Simulation summary

Bi2GeTe4 (space group R-3m) by rev-vdW-DF2 -> mass density 7.17 g/cm3; vs experiment: density 7.54 g/cm³ (hexagonal, experimental density)
trigonal Mg2CdSb2 (space group P3m1) by r2SCAN meta-GGA -> mass density 5.09 g/cm3, energy above the lowest-energy combination of other phases 20 meV/atom, cohesion energy 2.27 eV/atom
monoclinic Na3InSiS4 (space group P2_1) by r2SCAN meta-GGA -> mass density 2.55 g/cm3, energy above the lowest-energy combination of other phases 72 meV/atom, cohesion energy 3.52 eV/atom
triclinic In2Pb4Sn (space group P-1) by r²SCAN+rVV10 -> mass density 9.71 g/cm3, energy above the lowest-energy combination of other phases 38 meV/atom, cohesion energy 2.99 eV/atom, density of states at the Fermi level 0.49 per eV per atom
LiTlHgO3 (space group C2/m) by r2SCAN meta-GGA -> mass density 9.57 g/cm3, energy above the lowest-energy combination of other phases 118 meV/atom, cohesion energy 3.00 eV/atom
triclinic tin monosulfide (SnS) (space group P1) by r2SCAN meta-GGA -> mass density 4.75 g/cm3, cohesion energy 3.57 eV/atom; vs experiment: SnS (Pnma): cohesive energy 682 kJ/mol (heats of formation); SnS (herzenbergite, Pnma): density 5.2 g/cm³ (from X-ray cell)
monoclinic Y5RuGa (space group C2) by r2SCAN meta-GGA -> mass density 5.33 g/cm3, energy above the lowest-energy combination of other phases 43 meV/atom, cohesion energy 4.61 eV/atom, density of states at the Fermi level 0.91 per eV per atom
orthorhombic K2Ag2SnSe4 (space group C222) by r²SCAN+rVV10 -> mass density 4.65 g/cm3, energy above the lowest-energy combination of other phases 82 meV/atom, cohesion energy 3.16 eV/atom; vs experiment: K2Ag2SnSe4 (monoclinic): density 4.845 g/cm³ (single crystal, X-ray density)
hexagonal TaBeB (space group P6_3/mmc) by r2SCAN meta-GGA -> mass density 11.26 g/cm3, energy above the lowest-energy combination of other phases 18 meV/atom, cohesion energy 6.69 eV/atom, density of states at the Fermi level 0.08 per eV per atom
orthorhombic NbMnGe (space group Pnma) by r2SCAN meta-GGA -> mass density 8.10 g/cm3, energy above the lowest-energy combination of other phases 12 meV/atom, cohesion energy 4.93 eV/atom, density of states at the Fermi level 0.51 per eV per atom
orthorhombic LaNiH4 (space group Cmcm) by r2SCAN meta-GGA -> mass density 5.87 g/cm3, energy above the lowest-energy combination of other phases -11 meV/atom, cohesion energy 3.54 eV/atom, density of states at the Fermi level 0.17 per eV per atom
hexagonal Na3Bi (space group P63/mmc) by r2SCAN meta-GGA -> mass density 3.76 g/cm3, energy above the lowest-energy combination of other phases -130 meV/atom, cohesion energy 1.89 eV/atom; vs experiment: density 3.7 g/cm³
trigonal TlInPo (space group P-3m1) by r²SCAN+rVV10 -> mass density 8.66 g/cm3, cohesion energy 2.67 eV/atom, density of states at the Fermi level 0.223 per eV per atom
ScZr2MoAg2 (space group P4/mmm) by r2SCAN meta-GGA -> mass density 7.60 g/cm3, cohesion energy 4.60 eV/atom, density of states at the Fermi level 0.874 per eV per atom
orthorhombic cesium tetrafluoroantimonate(III) (CsSbF4) (space group Pmmn) by r²SCAN+rVV10 -> mass density 3.64 g/cm3, energy above the lowest-energy combination of other phases 95 meV/atom, cohesion energy 3.88 eV/atom
NaPF6 (space group R-3) by r2SCAN meta-GGA -> mass density 3.07 g/cm3, energy above the lowest-energy combination of other phases 29 meV/atom, cohesion energy 4.15 eV/atom; vs experiment: NaPF6 (Fm-3m): density 2.369 g/cm³ (298 K)
BaInTeF (space group P4/nmm) by r²SCAN+rVV10 -> mass density 5.73 g/cm3, cohesion energy 4.17 eV/atom
emplectite BiCuS2 by r²SCAN+D4 -> mass density 6.46 g/cm3, energy above the lowest-energy combination of other phases -4 meV/atom; vs experiment: density 6.38 g/cm³ (emplectite, 298 K, specific gravity)
hexagonal NaCuSe (space group P6_3/mmc) by r²SCAN+rVV10 -> mass density 4.71 g/cm3, energy above the lowest-energy combination of other phases 30 meV/atom, cohesion energy 3.37 eV/atom
scheelite-type zirconium germanate by r²SCAN+rVV10 -> mass density 6.06 g/cm3, energy above the lowest-energy combination of other phases -15 meV/atom, cohesion energy 6.45 eV/atom
YIr (space group Pm-3m) by DFT-LDA -> mass density 12.33 g/cm3, density of states at the Fermi level 0.42 per eV per atom
KCuThSe3 (space group Cmcm) by r2SCAN meta-GGA -> mass density 5.66 g/cm3, energy above the lowest-energy combination of other phases -57 meV/atom, cohesion energy 4.59 eV/atom
orthorhombic Na2AuAs (space group Cmcm) by r²SCAN+rVV10 -> mass density 6.01 g/cm3, energy above the lowest-energy combination of other phases -76 meV/atom, cohesion energy 2.84 eV/atom
TlGeI2Cl (space group Cc) by r²SCAN+rVV10 -> mass density 5.28 g/cm3, energy above the lowest-energy combination of other phases 42 meV/atom, cohesion energy 2.77 eV/atom